Computed values

[HSE06 on r²SCAN+rVV10 geometries] zinc blende AlN with Er on 41.7% of the cation sites, stress-free, one quasi-random Al28Er20N48 cell (remark: this method missed its lab check; 4f levels left out): computed E_gap (counting any defect levels) = 3.43 eV